DFT results

Within r2SCAN, an O atom (bonded to 4 In; 3.30 Å from the defect) at interstitial H (charge -1; as a hydroxyl; nearest metals Ga at 2.4 Å, In at 2.7 Å, In at 2.7 Å, In at 2.9 Å and In at 3.1 Å) in a-InGaZnO (In:Ga:Zn = 4:1:1) (remark: such values missed their lab check; a learned potential made the glass; metals trap two of the electrons, and in HSE06 such forms are almost never as stable as charge +1; includes a lasting rearrangement of the glass) is found to have a ¹⁷O quadrupole coupling constant (C_Q) of -1.85 MHz and an electric-field-gradient (EFG) asymmetry η of 0.88.

Within RPBE//r²SCAN+rVV10, the reaction F* + H* → HF(g) (recombinative desorption) at facing atoms of two dimer rows (Ge-F and Sn-H) on (001)-(2×1) surface of Ge, clean away from the reaction site (surface cell area 2.56 nm²) (remark: not checked against measurements) is found to have a reaction energy including product desorption of 0.38 eV, a ΔE_rxn (adsorbed products, before desorption) of 0.31 eV and a desorption energy of the gaseous product of 0.07 eV.

Within r²SCAN molecular dynamics, the recoil ejection of MoH2 from the surface of surface obtained by adding 28.6 H atoms per nm² to bare Mo(110) (kick along the outward normal to the group MoH2 as a whole, which has 6 Mo-Mo and 5 Mo-H bonds to the surface and whose Mo lies 1.59 Å below the highest atom, 0.84 nm² cell at 0 K, one trajectory after a recoil of 6.639 eV, the departing fragment being the kicked atoms with any ligands that hung on them, less any that have broken away) is found to have an E⊥ of the departing fragment at 193.99 fs of 0.53 eV.

Within DD-PBE0 on HSE06 geometries, an osmium atom occupying an aluminum lattice site in 2H-aluminum nitride (charge +3, spin 1, about C3v symmetry, nucleus: Os with 4 N at 1.86 to 1.90 Å, part of the defect and with the most spin) (remark: transition-metal guests' couplings missed their lab check; much of the isotropic part may be the PAW potential's error; the PAW potential made test molecules' isotropic parts too large; the orbital term is left out, and may be large; the isotropic part lacks core polarization) is found to have an isotropic part of the ¹⁸⁹Os hyperfine tensor of -261 MHz.

An O atom (bonded to 4 In; to 3 In and 1 Zn without the defect; 3.90 Å from the defect) at an O vacancy (charge +2; the missing O was bonded to 2 In and 2 Zn; nearest metals In at 2.1 Å, Zn at 2.4 Å, In at 2.5 Å, Zn at 2.7 Å and Zn at 2.9 Å) in a-InGaZnO (In:Ga:Zn = 5:1:3) was studied in HSE06 on r²SCAN geometries (remark: such values missed their lab check; a learned potential made the glass; includes a lasting rearrangement of the glass), where its ¹⁷O quadrupole coupling constant (C_Q) equals 3.11 MHz.

platinum dialuminide (Fm-3m, No. 225) (CaF2 prototype, tensile axis ∥ [111], constant hydrostatic P = 4 GPa, other σij relaxed, σ = ε = 0 under pressure alone) was studied in r2SCAN, where its [1-10] lateral strain at a longitudinal tensile strain of 1% equals -0.4 %, its [1-10] lateral strain at a longitudinal tensile strain of 2.5% equals -0.9 %, its [1-10] lateral strain at a longitudinal tensile strain of 5% equals -1.8 %, its [1-10] lateral strain at a longitudinal tensile strain of 7.5% equals -2.7 %, its [1-10] lateral strain at a longitudinal tensile strain of 10% equals -3.6 % and its [1-10] lateral strain at a longitudinal tensile strain of 12.5% equals -4.5 %.

Within HISS, Ga on Si's site near the interface of Si3N4 on the polar faces of Al0.25Ga0.75N (2.8 Å into the amorphous Si3N4 from interface 2, the N face, (000-1), of Al0.25Ga0.75N against Si3N4, at a site bonded to 4 N) (remark: one site in one model; a metastable level in HSE06; not converged with the cell's size; the same calculation in HSE06 missed its lab check) is found to have a trap energy ET − EV for the 0/-1 transition, with respect to the Al0.25Ga0.75N valence band of 1.77 eV.

An interstitial helium atom in tantalum (P42/mnm, No. 136) (alternative low-energy site, He coordinated by 4 Ta, 1.88 Å from the nearest ideal Ta position) was studied in r²SCAN+rVV10 on rescaled r²SCAN geometries (remark: not checked against measurements), where its energy above the r2SCAN ground-state configuration (He coordinated by 4 Ta, ZPE not included) equals 0.25 eV.

Within LC-ωPBE-D3(BJ)/SMD//B3LYP-D4 with no outer waters, the aqueous conversion of [Ce(SO3)(H2O)7]⁺ (capped square antiprismatic, doublet, ligand bound by 2 O) to [Ce(SO3)(H2O)6]⁺ (dodecahedral, doublet, ligand bound by 2 O) (balanced by liquid water; ligand, in any protonation state: sulfite) (remark: not checked against measurements) is found to have a standard Gibbs free energy change at 25 °C of -4.6 kJ mol⁻¹.

An In atom (bonded to 5 O at 2.04 to 2.18 Å) in In-Zn-O in the amorphous phase (In:Zn at. ratio 5:1) (quenched structure 6, no defects) was studied in HSE06 on r²SCAN geometries (remark: such values missed their lab check, which had only other elements; a learned potential made the glass), where its C_Q (e²qQ/h) of ¹¹⁵In equals -242 MHz.

A bromine atom occupying an antimony lattice site in indium antimonide-I was studied in DD-RSH-CAM + a hydrogenic model with r²SCAN's band mass (remark: an unsure finite-size correction; spin-orbit coupling matters here, and is left out; this method missed its lab check), where its double donor level (2+/+) above Ev equals 0.44 eV, its double donor level (2+/+) below Ec equals 0.00 eV, its donor level (+/0) above Ev equals 0.44 eV and its donor level (+/0) below Ec equals 0.00 eV.

Within ωB97M-V//ωB97X-D3(BJ), the gas-phase ion-pair formation e⁻ + W(CO)5(py) → W(CO)4(py)⁻ + CO⁺ + e⁻ (py: pyridine) (remark: not checked against measurements) is found to have a thermodynamic energy threshold E_thr at 0 K of 14.42 eV.